Computed values

Crystal & Space group & Theory & Remark & Magnetic moment [μB/atom] \\
\hline
cubic Ag$_{2}$F$_{6}$In$_{2}$S & Fd$\bar{3}$m, #227 & DFT (r2SCAN) & - & 0.00 \\
orthorhombic LiNb$_{5}$O$_{10}$Sr$_{2}$ & Cmc2$_{1}$, #36 & DFT (r2SCAN) & - & 0.00 \\
rhombohedral Ga$_{8}$In$_{2}$Ni$_{3}$Pt$_{2}$ & R$\bar{3}$m, #166 & DFT (r2SCAN) & - & 0.00 \\
tetragonal GaMgNi & P4/nmm, #129 & DFT (r2SCAN) & the magnetic order is undecided & 0.00 \\
orthorhombic arsenic dioxide (AsO$_{2}$) & Pna2$_{1}$, #33 & r2SCAN+rVV10 & - & 0.00 \\
tetragonal Ba$_{39}$O$_{40}$Ru & P4/m, #83 & DFT (r2SCAN) & - & 0.00 \\
monoclinic C$_{3}$N$_{3}$Y$_{2}$Zr$_{4}$ & P2$_{1}$/m, #11 & DFT (r2SCAN) & - & 0.00 \\
cubic Al$_{16}$Pd$_{7}$Zr$_{6}$ & Fm$\bar{3}$m, #225 & DFT (r2SCAN) & - & 0.00 \\
Hf2TeS3 & R-3m & r2SCAN+rVV10 & - & 0.00 \\
orthorhombic As$_{2}$Mn & Pnnm, #58 & DFT (r2SCAN) & - & 0.00 \\
cubic HfOZr$_{3}$ & Pm$\bar{3}$m, #221 & DFT (r2SCAN) & - & 0.00 \\
Sr2AgTcO6 & P21/c & DFT (r2SCAN) & - & 0.00 \\